amorphous In-Zn oxide (In:Zn = 5:1), In atom (neighbours O at 2.07, 2.08, 2.35 and 2.41 Å; H at 1.81 Å; nearest metal In at 3.22 Å; 1.81 Å from the defect) at an O vacancy with one H 2.8 Å away (charge -1; as H on metal; the missing O was bonded to 2 In and 1 Zn; the metals nearest to the vacant site are In at 1.8 Å, Zn at 1.9 Å, In at 2.5 Å, Zn at 2.7 Å and In at 3.6 Å) by r2SCAN (remark: such values missed their lab check, which had only other elements; a learned potential made the glass; it may ionize in a larger cell; metals trap two of the electrons, and in HSE06 such forms are almost never as stable as charge +1) => quadrupole coupling constant C_Q of ¹¹⁵In 341 MHz, quadrupole asymmetry parameter η 0.37
In₂O₃ in the amorphous phase, In atom (neighbours O at 2.06, 2.10, 2.15, 2.17 and 2.18 Å; nearest metal In at 2.93 Å; 2.42 Å from the defect) at an O vacancy (charge +2; the missing O was bonded to 4 In; nearest metals In at 2.4 Å, In at 2.4 Å, In at 2.4 Å, In at 2.5 Å and In at 3.1 Å) by LAK on r2SCAN geometries (remark: such values missed their lab check, which had only other elements; a learned potential made the glass; the sign means little, as η is near 1) => quadrupole coupling constant C_Q of ¹¹⁵In -254 MHz, quadrupole asymmetry parameter η 0.94
non-crystalline In-Ga oxide of metal composition In:Ga = 3:1, In atom (bonded to 6 O; 3.52 Å from the defect) at interstitial H (charge -1; as H on metal; nearest metals In at 1.8 Å, In at 1.9 Å, In at 3.0 Å, In at 3.1 Å and In at 3.1 Å) by r2SCAN (remark: such values missed their lab check, which had only other elements; a learned potential made the glass; usually not the lowest form at this charge; the sign means little, as η is near 1) => quadrupole coupling constant C_Q of ¹¹⁵In -152 MHz, quadrupole asymmetry parameter η 0.91
InGaZnO₄ (amorphous, quench rate = 3 K/ps), In atom (bonded to 6 O at 2.07 to 2.23 Å), defect-free, quenched sample 6 by LAK on r2SCAN geometries (remark: such values missed their lab check, which had only other elements; a learned potential made the glass) => quadrupole coupling constant C_Q of ¹¹⁵In 117 MHz
amorphous mixed oxide of indium, gallium and zinc in the atomic proportions 2:1:2, In atom (bonded to 5 O; to 4 O without the defect; 2.52 Å from the defect) at interstitial H (charge -1; as a hydroxyl; nearest metals Zn at 2.4 Å, In at 2.5 Å, Zn at 2.7 Å, In at 2.9 Å and In at 3.0 Å) by LAK on r2SCAN geometries (remark: such values missed their lab check, which had only other elements; a learned potential made the glass; it may ionize in a larger cell; metals trap two of the electrons, and in HSE06 such forms are almost never as stable as charge +1) => quadrupole coupling constant C_Q of ¹¹⁵In -143 MHz
amorphous mixed oxide of indium, gallium and zinc in the atomic proportions 4:1:1, In atom (bonded to 6 O at 2.13 to 2.35 Å) (the lower in coupling of 2 such), defect-free, quenched sample 5 by LAK on r2SCAN geometries (remark: such values missed their lab check, which had only other elements; a learned potential made the glass; the sign means little, as η is near 1) => quadrupole coupling constant C_Q of ¹¹⁵In 191 MHz
non-crystalline In-Ga oxide of metal composition In:Ga = 1:1, In atom (bonded to 6 O at 2.00 to 2.31 Å), defect-free, quenched sample 8 by LAK on r2SCAN geometries (remark: such values missed their lab check, which had only other elements; a learned potential made the glass) => quadrupole coupling constant C_Q of ¹¹⁵In -293 MHz
amorphous mixed oxide of indium, gallium and zinc in the atomic proportions 10:1:1, In atom (bonded to 5 O; 3.00 Å from the defect) at an O vacancy holding one H (charge -1; as H on metal; the missing O was bonded to 3 In; nearest metals In at 1.8 Å, In at 2.2 Å, In at 2.2 Å, In at 2.9 Å and In at 3.6 Å) by HSE06 on r2SCAN geometries (remark: such values missed their lab check, which had only other elements; a learned potential made the glass; it may ionize in a larger cell; metals trap two of the electrons, and in HSE06 such forms are almost never as stable as charge +1) => quadrupole coupling constant C_Q of ¹¹⁵In -98 MHz
amorphous In-Ga-Zn oxide (In:Ga:Zn = 3:1:1), In atom (neighbours O at 2.05, 2.12, 2.14, 2.17, 2.23 and 2.63 Å; nearest metal In at 3.13 Å; 2.89 Å from the defect) at interstitial H (charge +1; as a hydroxyl; nearest metals In at 2.3 Å, In at 2.6 Å, In at 2.7 Å, In at 2.9 Å and In at 3.3 Å) by LAK on r2SCAN geometries (remark: such values missed their lab check, which had only other elements; a learned potential made the glass; includes a lasting rearrangement of the glass) => quadrupole coupling constant C_Q of ¹¹⁵In 208 MHz, quadrupole asymmetry parameter η 0.69
amorphous mixed oxide of indium, gallium and zinc in the atomic proportions 2:3:1, In atom (bonded to 5 O; 3.57 Å from the defect) at an O vacancy holding two H (charge +2; as one H on metal and a hydroxyl; the missing O was bonded to 2 In and 2 Ga; nearest metals Ga at 1.9 Å, Ga at 2.4 Å, In at 2.5 Å, In at 3.0 Å and In at 3.4 Å) by LAK on r2SCAN geometries (remark: such values missed their lab check, which had only other elements; a learned potential made the glass) => quadrupole coupling constant C_Q of ¹¹⁵In -198 MHz
non-crystalline In-Ga oxide of metal composition In:Ga = 2:1, In atom (bonded to 5 O; 3.50 Å from the defect) at interstitial H (charge -1; as a hydroxyl; nearest metals Ga at 2.5 Å, In at 2.7 Å, In at 2.8 Å, In at 3.0 Å and In at 3.1 Å) by r2SCAN (remark: such values missed their lab check, which had only other elements; a learned potential made the glass; it may ionize in a larger cell; metals trap two of the electrons, and in HSE06 such forms are almost never as stable as charge +1; includes a lasting rearrangement of the glass) => quadrupole coupling constant C_Q of ¹¹⁵In -246 MHz, quadrupole asymmetry parameter η 0.15
amorphous mixed oxide of indium, gallium and zinc in the atomic proportions 3:2:1, In atom (bonded to 6 O; 2.97 Å from the defect) at interstitial H (charge -1; as a hydroxyl; nearest metals Zn at 2.4 Å, Ga at 2.4 Å, Ga at 2.5 Å, Ga at 2.7 Å and In at 2.9 Å) by LAK on r2SCAN geometries (remark: such values missed their lab check, which had only other elements; a learned potential made the glass; metals trap two of the electrons, and in HSE06 such forms are almost never as stable as charge +1; includes a lasting rearrangement of the glass) => quadrupole coupling constant C_Q of ¹¹⁵In 137 MHz